First-principles data

Task: estimate the PBE result for F_N (site 2 of 4) in TiMo7N8 (titanium molybdenum nitride) in P3m1, #156 (1 in 16).
Answer: DOS near EF (about ±0.4 eV) 0.432 states/eV per atom